Calculated properties

crystal	symmetry	functional	result
ordered Sb2Te1.5Se1.5	Cm	r2SCAN+rVV10	second-order elastic constant C46 7.5 GPa
Zr6InAl	P4/mmm	r²SCAN	cell volume per atom 22 Å³/atom